Computed values

We ran r2SCAN+rVV10 on CoRuPd4Al6 [I4/mmm] and found that its cell volume per atom is 13.5 Å³/atom.

We ran r2SCAN on ZrTaTi2Si4 [Pm] and found that its cell volume per atom is 15.6 Å³/atom.

When PbNi2Ti [Fm-3m] is calculated with r2SCAN+rVV10, the cell volume per atom is 14.5 Å³/atom.

We ran PET-OMat-S (machine-learned potential) on Al3AsSb2 [Imm2] (at 3 GPa) and found that its cell volume per atom is 26.5 Å³/atom.